Task: estimate the r2SCAN+rVV10 with HSE06 band edges result for F-43m ZnS(110) on Pbca HfO2(010).
Answer: valence offset (film less substrate) 2.19 eV and conduction offset (film less substrate) -0.411 eV

Q: What does HSE06+SOC give for the In₀.₆₂₅Al₀.₁₈₇₅Ga₀.₁₈₇₅As/In₀.₅Al₀.₅As₀.₇₅P₀.₂₅ heterojunction, coherently strained to (001)-oriented InP?
A: The electron barrier from the first layer into the second is 0.490 eV, the hole barrier from the first layer into the second is 0.242 eV, the theoretical first layer's gap is 0.856 eV and the theoretical second layer's gap is 1.59 eV.

Task: estimate the r2SCAN+rVV10 result for tetragonal BiOCl(001) on top of tetragonal PbF₄(001).
Answer: work of separation 0.154 J/m², shortest distance across 2.84 Å and interface dipole -0.935 eV

Task: estimate the r2SCAN+rVV10 with HSE06 band edges result for rhombohedral CdCl₂(0001)/rhombohedral Sr₂NI(11-20), coincidence cell 2.
Answer: valence offset (film less substrate) -3.94 eV and conduction offset (film less substrate) -1.88 eV

Task: estimate the r2SCAN+rVV10 result for tetragonal HfSiS(001) on top of NaCl-type LiH(100) (remark: this method failed a lab check: work of separation).
Answer: work of separation 0.286 J/m²

Q: What does HSE06+SOC give for the In₀.₁₂₅Al₀.₃₁₂₅Ga₀.₅₆₂₅As/ZnTe₀.₁₈₇₅Se₀.₈₁₂₅ heterojunction, coherently strained to (110)-oriented Ge (remark: this method failed a lab check: barrier for electrons)?
A: The electron barrier from the first layer into the second is -0.0678 eV.

Task: estimate the r2SCAN+rVV10 with HSE06 band edges result for P42/mnm MgF2(110) on I41/amd ZrSiO4(100).
Answer: valence offset (film less substrate) -1.63 eV and conduction offset (film less substrate) 1.51 eV

Task: estimate the r2SCAN+rVV10 result for cubic TiN(100) on top of orthorhombic YBO₃(100) (remark: this method failed a lab check: work of separation).
Answer: work of separation 1.06 J/m²

Q: What does r²SCAN give for AlPtHf₆Sb (P-6)?
A: The density is 12.63 g/cm³, the energy above competing phases is 0 meV/atom, the cohesive energy is 6.16 eV/atom and the states at Fermi level is 0.55 per eV per atom.

Q: What does r2SCAN+rVV10 with HSE06 band edges give for monolayer Bi2Se3 on CoSi2(111) (remark: this method failed a lab check: a barrier's change between two contacts, against spectra)?
A: The hole barrier is 1.31 eV.

Q: What does r2SCAN+rVV10 with HSE06 band edges give for orthorhombic Zn₂SnO₄(100) [spinel (110)] with a monoclinic TaSb₂(001) overlayer, coincidence cell 2 (remark: this method failed a lab check: a barrier's change between two metals on one substrate)?
A: The electron barrier is 0.0357 eV and the hole barrier is 2.78 eV.

Task: estimate the r²SCAN result for V₅B₆ (Pmma).
Answer: volume 9 Å³ per atom

Task: estimate the r²SCAN result for Mg₃Ca/amorphous HfSiO₄ (remark: a learned potential made the glass; this method failed a lab check: effective work function on HfO₂).
Answer: effective work function 3.63 eV

Task: estimate the r2SCAN+rVV10 result for cubic ScPt₃(100) on top of cubic NaCl(100).
Answer: shortest distance across 2.66 Å and interface dipole 1.86 eV

Task: estimate the r2SCAN+rVV10 result for R-3c Fe2O3(01-12) on Fd-3m Si(110).
Answer: work of separation 2.00 J/m², shortest distance across 1.65 Å and interface dipole -0.539 eV

Q: What does r2SCAN+rVV10 with HSE06 band edges give for P63/mmc Lu(0001) on Fm-3m CaF2(111) (remark: this method failed a lab check: a barrier's change between two metals on one substrate)?
A: The electron barrier is 1.97 eV and the hole barrier is 7.52 eV.